Simulation summary

With MACE-MPA-0 (machine-learned potential), we obtain for niobium(V) oxide [Cm, No. 8] a formation energy of -2.66 eV/atom. Measurements on Nb2O5 (phase not stated) find a formation enthalpy of -1940 kJ/mol.
With PBEsol, we obtain for HfZrN [Cmmm] a formation energy of -1.36 eV/atom.
Calculations on ZrMoN₂ [P-6m2, No. 187] with PBEsol yield a formation energy of -1.08 eV/atom.
With PBEsol+D3, we obtain for CaCdF₄ [C2/m, No. 12] (remark: doubtful: it includes the strain energy of another functional's geometry) a formation energy of -3.26 eV/atom.
Calculations on Ti₃Cr₂N₅ [C2/m, No. 12] with PBEsol yield a formation energy of -1.37 eV/atom.
With PW91, we obtain for PdCu₃As₂ [P-4m2, No. 115] (remark: doubtful: it includes the strain energy of another functional's geometry) a formation energy of 0.04 eV/atom.
With PET-OMat-S (machine-learned potential), we obtain for CoNi [R-3m, No. 166] a formation energy of 0.01 eV/atom.
Calculations on a sheet of HfSnS₄ [C2/m, No. 12] (1L nanosheet) with vdW-DF-cx yield a formation energy of -1.05 eV/atom.
With SevenNet-0 (machine-learned potential), we obtain for ordered Hf₀.₇₅Zr₀.₂₅Al₃ [Amm2, No. 38] a formation energy of -0.43 eV/atom.
With r2SCAN, we obtain for ordered Hf₀.₇₅Ti₁.₂₅N [Amm2, No. 38] (remark: doubtful: it includes the strain energy of another functional's geometry) a formation energy of -1.44 eV/atom.
Calculations on ordered Mg₀.₅Zn₀.₅H₂SeO₅ [P-1, No. 2] with PBE yield a formation energy of -1.15 eV/atom.
With r2SCAN+D3(BJ), we obtain for VMo₃Te₂S₆ [Pm, No. 6] a formation energy of -0.80 eV/atom.
With r2SCAN+D3(BJ)-ATM, we obtain for BiSbTe₃ [Cm, No. 8] (remark: doubtful: it includes the strain energy of another functional's geometry) a formation energy of -0.19 eV/atom.
Calculations on ordered HgSe₀.₅Te₀.₅ [P3m1, No. 156] with PBE+D3(BJ) (remark: doubtful: it includes the strain energy of another functional's geometry) yield a formation energy of -0.10 eV/atom.
With PET-MAD-S 1.6+D3(BJ) (machine-learned potential), we obtain for ZrTe5 [Cmcm] a formation energy of -0.59 eV/atom.
Calculations on InGa₅AsSb₅ [Cm, No. 8] with PBE yield a formation energy of -0.16 eV/atom.
Calculations on Pb₃Zr₂TiO₉ [P3m1, No. 156] with SevenNet-0 (machine-learned potential) yield a formation energy of -2.42 eV/atom.
With WC, we obtain for Nb₃AsP₂ [C2, No. 5] (remark: doubtful: it includes the strain energy of another functional's geometry) a formation energy of -0.97 eV/atom.
Calculations on LaIn3 [Pm-3m] with PBEsol yield a formation energy of -0.53 eV/atom. Measurements on LaIn3 (Pm-3m) find a formation enthalpy of -49.94 kcal/mol (AuCu3 type, 298 K, DTA).
Calculations on ordered K₀.₅Li₀.₅Ta₀.₅Nb₀.₅O₃ [R3, No. 146] with MACE-MPA-0+D3(BJ) (machine-learned potential) yield a formation energy of -2.72 eV/atom.
Calculations on ordered Cs₀.₅Rb₀.₅CdBr₃ [Fm-3m, No. 225] with LDA (remark: doubtful: it includes the strain energy of another functional's geometry) yield a formation energy of -1.47 eV/atom.
With PBE+D3, we obtain for KHgAs [P63/mmc] (remark: doubtful: it includes the strain energy of another functional's geometry) a formation energy of -0.34 eV/atom.
Calculations on NiPtGeSi [Pmn2₁, No. 31] with PBE (remark: doubtful: it includes the strain energy of another functional's geometry) yield a formation energy of -0.47 eV/atom.
With PBE, we obtain for ordered Hf₀.₅Zr₀.₅Si [P2₁/m, No. 11] a formation energy of -0.88 eV/atom.